First-principles data

[r2SCAN+rVV10] Si(110), with one H on each top Si atom, etch step (*Si)(*SiH)2Si(OH) + H2O(g) + NH3(g) → (*Si)(*SiH)Si(OH)2 + *SiH2 + NH3(g) (H2O breaking the Si-Si chain bond, with NH3 as the proton's relay), 1.25 nm² cell (remark: this method missed its lab check on barriers): energy barrier from the adsorbed reactants to the transition state = 2.21 eV, transition state energy ETS referenced to the free reactants = 1.25 eV, reverse barrier from the adsorbed products = 1.59 eV
[r2SCAN+rVV10] bare TiN(100), reaction C2H3O2* → C2H3O* + O* at a full inhibitor layer of acetic acid (bound by AcOH → C2H3O2* + ½ H2; 5.6 per nm²), 1.78 nm² cell (remark: this method missed its lab check on layers' densities and losses): barrier height = 2.25 eV
[r2SCAN+rVV10] amorphous Si₂N₂O with NH₂, OH and NH surface densities of 1.7, 3.4 and 3.4 nm⁻², respectively, etch step (*NH)2(*O)Si(OH) + HF(g) → (*NH)2SiF(OH) + *OH (HF breaking the Si-O back bond, with a neighbouring group of the surface as the proton's relay), Si center, neighbors before reaction O (1.62 Å), O (1.66 Å), N (1.70 Å) and N (1.73 Å), scission of the 1.66 Å bond, 1.18 nm² cell (remark: this method missed its lab check on barriers; a higher saddle may lie on the way; its edge-sharing tetrahedra may be unusually reactive; one patch of a glass that a learned potential made; one site of one small amorphous model; the saddle covers only a later part of the step; the surface is metastable, as it has a lower form): energy barrier from the adsorbed reactants to the transition state = 2.21 eV, transition state energy ETS referenced to the free reactants = 1.69 eV
[RPBE//r2SCAN+rVV10] amorphous SiO₂ with an OH coverage of 4.1 nm⁻², etch step (*O)3Si(OH) + HF(g) → (*O)3SiF + H2O(g) (HF replacing OH, with a neighbouring group of the surface as the proton's relay), initial d(Si–O) = 1.60, 1.63, 1.64, 1.64 Å at one Si site, 1.45 nm² supercell (remark: r2SCAN+rVV10 missed its lab check on barriers; one patch of a glass that a learned potential made; one site of one small amorphous model; the surface is metastable, as it has a lower form): intrinsic activation energy (relative to the adsorbed reactant) = 1.54 eV, apparent activation barrier relative to the separated reactants = 1.36 eV, reverse barrier from the adsorbed products = 1.25 eV
[ωB97M-V//r2SCAN+rVV10] β-Si3N4(0001) with 6.0 NH2 and 6.0 NH per nm², reaction N-InMe2* + NH3 + NH3 → N-InMe(NH2)* + CH4 + NH3 (co-reactant's ligand exchange; following N-H* + InMe3 → N-InMe2* + CH4; the grafted In is bonded to one N and two NH2 of the surface), 1.50 nm² cell (remark: r2SCAN+rVV10 missed its lab check on barriers): activation barrier from the adsorbed state = 1.51 eV, relative energy of the transition state (zero = separated reactants) = 0.77 eV, reverse barrier from the adsorbed products = 1.95 eV
[r2SCAN+rVV10] hydroxylated HfO₂ (monoclinic) (1̄11), 2.3 terminal + 2.3 bridging OH/nm^2, reaction O-Hf(NEtMe)3* → O-HfH(NEtMe)2* + MeN=CHMe (β-hydride elimination; following O-H* + Hf(NEtMe)4 → O-Hf(NEtMe)3* + HNEtMe; the grafted Hf is bonded to two O of the surface), A = 1.31 nm² per surface cell (remark: not checked against measurements): forward activation energy = 2.04 eV, reverse barrier from the adsorbed products = 0.33 eV, overall activation energy, largest rise from any state to a later one, with desorption included = 2.24 eV
[HSE06-D3(BJ)//r2SCAN+rVV10] clean Si(001)-2x1, Ge top layer, reaction SiH2Cl2(g) → SiHCl2* + H* (dissociative adsorption) at the two atoms of one dimer (bare Ge and bare Ge), A = 2.36 nm² per surface cell (remark: r2SCAN+rVV10 missed its lab check on barriers): activation barrier from the adsorbed state = 0.64 eV, relative energy of the transition state (zero = separated reactants) = 0.02 eV, reverse barrier height Eb,rev = 2.00 eV, overall energy barrier (largest rise from any state to a later one) = 0.64 eV
[HSE06-D3(BJ)//r2SCAN+rVV10] Si(001)-(2×1) with H on the surrounding sites and one C atom in the nearest non-bonded equivalent top-layer site, reaction Cl* + H* → HCl(g) (recombinative desorption) at neighbouring atoms of two dimers in one row (Si-Cl and Si-H), A = 2.36 nm² per surface cell (remark: r2SCAN+rVV10 missed its lab check on barriers; a lower path may exist): forward activation energy = 2.97 eV, reverse barrier from the adsorbed products = 0.10 eV, overall activation energy, largest rise from any state to a later one, with desorption included = 3.12 eV
[HSE06-D3(BJ)//r2SCAN+rVV10] amorphous Al2O3 with 7.2 F per nm², ligand transfer F* + SiCl4 → Cl* + SiFCl3, which hands Cl to a top Al atom (originally bonded to 2 O and 2 F), 1.11 nm² cell (remark: r2SCAN+rVV10 missed its lab check on barriers; one patch of a glass that a learned potential made; the surface is metastable, as it has a lower form): intrinsic activation energy (relative to the adsorbed reactant) = 0.73 eV, apparent activation barrier relative to the separated reactants = 0.06 eV, reverse barrier from the adsorbed products = 0.80 eV, overall energy barrier, desorption included (largest energy rise from any state to any later state) = 0.73 eV
[HSE06-D3(BJ)//r2SCAN+rVV10] GaN(101̄0) clean surface, reaction NH2N(CH3)2(g) → NH2* + N(CH3)2* (dissociative adsorption; NH2 goes to the N atom and N(CH3)2 to the Ga atom) at two top atoms that surface each other across a trough (bare Ga and bare N), A = 1.32 nm² per surface cell (remark: r2SCAN+rVV10 missed its lab check on barriers): activation barrier from the adsorbed state = 2.88 eV, relative energy of the transition state (zero = separated reactants) = 0.59 eV, reverse barrier height Eb,rev = 2.21 eV
[optB88-vdW//r2SCAN+rVV10] clean copper (111) surface, reaction Ru(EtCp)(dmpd) → Ru(EtCp)* + dmpd* (Ru(EtCp)(dmpd) = (2,4-dimethylpentadienyl)(ethylcyclopentadienyl)ruthenium), A = 0.88 nm² per cell (remark: r2SCAN+rVV10 missed its lab check on barriers; a higher saddle may lie on the way; a structure isn't fully relaxed; crowded by its periodic images; the saddle covers only part of the step): Ea from the adsorbed state = 1.51 eV, ΔETS (vs. separated reactants) = 0.36 eV
[rev-vdW-DF2//r2SCAN+rVV10] clean platinum (111) surface, reaction aniline → NHPh* + H* (by N-H scission), A = 1.07 nm² per cell (remark: r2SCAN+rVV10 missed its lab check on barriers; its electronic state is in doubt): Ea from the adsorbed state = 1.06 eV, ΔETS (vs. separated reactants) = -1.11 eV
[r2SCAN+rVV10] bare W(110), reaction MoO2Cl2 → MoO2Cl* + Cl* at a full inhibitor layer of acetic acid (bound by AcOH → C2H3O2* + ½ H2; 7.4 per nm²), 1.48 nm² cell (remark: not checked against measurements; from a constrained structure, not a true saddle; the adsorbed precursor is ionized, so this holds only at about one per cell; the inhibitors move aside, over an unknown barrier): Ea from the adsorbed state = 1.58 eV
[RPBE//r2SCAN+rVV10] (100) germanium with a 2×1 dimer reconstruction and every dimer atom singly Br-terminated, etch step (*Ge)2(*GeBr)GeBr + HBr(g) → (*Ge)2GeBr2 + *GeHBr (HBr breaking the Ge-Ge dimer bond), simulation cell of 1.28 nm² (remark: r2SCAN+rVV10 missed its lab check on barriers): energy barrier from the adsorbed reactants to the transition state = 2.33 eV, transition state energy ETS referenced to the free reactants = 2.38 eV, back-reaction barrier = 0.98 eV, overall energy barrier (largest rise from any state to a later one) = 2.38 eV
[optB88-vdW//r2SCAN+rVV10] a-WO₃ surface (4.1 OH nm⁻²) representing the native oxide of tungsten, reaction O-H* + Ru(acac)3 → O-Ru(acac)2* + Hacac (Ru(acac)3 = tris(acetylacetonato)ruthenium), A = 1.46 nm² per cell (remark: r2SCAN+rVV10 missed its lab check on barriers; a higher saddle may lie on the way; an unconfirmed saddle; one patch of a glass that a learned potential made): Ea from the adsorbed state = 0.77 eV, ΔETS (vs. separated reactants) = -0.99 eV
[r2SCAN+rVV10] clean GaAs(001)-β2(2×4), reaction Zn(CH3)2(g) → ZnCH3* + CH3* (dissociative adsorption) at the two atoms of one dimer (bare As and bare As), top-layer dimer, 2.55 nm² cell (remark: this method missed its lab check on barriers; a lower path may exist): activation barrier from the adsorbed state = 1.67 eV, relative energy of the transition state (zero = separated reactants) = 1.18 eV, reverse barrier height Eb,rev = 1.93 eV, overall energy barrier (largest rise from any state to a later one) = 1.67 eV
[optB88-vdW//r2SCAN+rVV10] Cu₂O(100) with 5.6×10¹⁴ cm⁻² bridging OH (copper native oxide model), reaction O-H* + Ru(EtCp)(dmpd) → O-Ru(EtCp)* + Hdmpd (Ru(EtCp)(dmpd) = (2,4-dimethylpentadienyl)(ethylcyclopentadienyl)ruthenium), A = 1.43 nm² per cell (remark: r2SCAN+rVV10 missed its lab check on barriers; crowded by its periodic images; the saddle may be that of another motion): Ea from the adsorbed state = 1.21 eV
[r2SCAN+rVV10] SrTiO₃(001) (tetragonal phase, SrO termination, no adsorbates), etch step *Sr + *OH + HF(g) → *Sr-F + H2O(g) (HF turning OH into H2O, with its F going to Sr; once the site has reacted with 1 HF), surface area of 1.21 nm² per cell (remark: not checked against measurements; a higher saddle may lie on the way; a lower path may exist; the saddle covers only a later part of the step): ETS − EIS = 0.18 eV, apparent activation barrier relative to the separated reactants = -1.12 eV, overall energy barrier, desorption included (largest energy rise from any state to any later state) = 1.06 eV
[r2SCAN on r2SCAN+rVV10 geometries] ZrO₂ with an amorphous structure, reaction Zr-O + H2O → Zr-OH + H-O of one molecule with one Zr-O bond, scission of a representative 2.05 Å bond, with 6 O around the attacked zirconium and 3 Zr around the leaving oxygen, whose other bonds lie 99° and 125° from it (remark: barely checked against measurements; a learned potential made the glass; other bonds change too; probably about 0.2 eV too low, to judge by coupled cluster on molecules; the search is unsure in glasses with a metal; includes the molecule's move from another atom, where it may react more easily; the attacked bond doesn't fully break): energy barrier relative to the most stable pre-reaction complex at the bond = 0.89 eV
[rev-vdW-DF2//r2SCAN+rVV10] clean molybdenum (110) surface, reaction IMe → C5H7N2* + H* (by C-H scission; IMe = 1,3-dimethylimidazol-2-ylidene), A = 1.12 nm² per cell (remark: r2SCAN+rVV10 missed its lab check on barriers): Ea from the adsorbed state = 0.94 eV, ΔETS (vs. separated reactants) = -2.45 eV
[r2SCAN+rVV10] bare Rh(111), reaction SiH2Cl* → SiH2* + Cl* (further dissociation; following SiH2Cl2 → SiH2Cl* + Cl*; the grafted Si is bonded to three Rh of the surface), 0.99 nm² cell (remark: not checked against measurements; r2SCAN+rVV10's magnetism here may be an artefact): Ea from the start of the path = 0.08 eV, reverse barrier height Eb,rev = 0.61 eV
[HSE06-D3(BJ)//r2SCAN+rVV10] clean Si(001)-(2×1) with one top-layer Sn neighbour that is not bonded to the reaction site, at the nearest like site, reaction AsH3(g) → AsH2* + H* (dissociative adsorption) at the two atoms of one dimer (bare Si and bare Si), A = 2.36 nm² per surface cell (remark: r2SCAN+rVV10 missed its lab check on barriers; the adsorbed state is at another site): activation barrier from the adsorbed state = 0.68 eV
[rev-vdW-DF2//r2SCAN+rVV10] Ir(111) with 3.9 F per nm² on its terrace, etch step *IrF4 + *F → IrF5(g) (the Ir is an adatom, and takes F from the terrace), 1.02 nm² cell (remark: not checked against measurements): barrier height = 0.71 eV, reverse barrier from the adsorbed products = 0.43 eV
[r2SCAN+rVV10] amorphous InGaZnO₄ with 6.9 OH/nm², reaction O-Zr(NMe2)3* + H2O → O-Zr(NMe2)2(OH)* + HNMe2 (co-reactant's ligand exchange; following O-H* + Zr(NMe2)4 → O-Zr(NMe2)3* + HNMe2; the grafted Zr is bonded to one O and one OH of the surface), A = 1.16 nm² per surface cell (remark: this method missed its lab check on barriers; a higher saddle may lie on the way; a lower path may exist; one patch of a glass that a learned potential made): activation barrier from the adsorbed state = 0.73 eV, relative energy of the transition state (zero = separated reactants) = -0.35 eV, reverse barrier from the adsorbed products = 1.05 eV